{"compound": "Al_Si substitution at a Si dangling bond backed by two C and one N, near the interface of nitridated SiO₂ on 4H-SiC(112̄0)", "system": "0.7 Å into the 4H-SiC from interface 2", "method": "HSE06", "remark": "one site in one model; one charge is only metastable; this method missed its lab check", "+1/0 trap level above the valence band edge of 4H-SiC [eV]": -1.59, "0/-1 trap level above the valence band edge of 4H-SiC [eV]": 3.23}